ZrMoO5 (space group C2/c) by r²SCAN => average distance between Zr and its 6 nearest neighbours 2.106 Å
Ta2Hf2MoZr3C4N4 (space group C2/m, #12) by r²SCAN => average distance between Zr and its 6 nearest neighbours 2.295 Å, average distance between Mo and its 6 nearest neighbours 2.285 Å
Zr2Y4As5P (space group Cm, #8) by r²SCAN => average distance between Zr and its 6 nearest neighbours 2.760 Å
TaZr2TiSe8 (space group C2/m, #12) by r²SCAN+D3(BJ) => average distance between Zr and its 6 nearest neighbours 2.672 Å
Sn4ZrHfBa2O14 (space group C2, #5) by HSE06 => average distance between Zr and its 6 nearest neighbours 2.107 Å, average distance between Hf and its 6 nearest neighbours 2.088 Å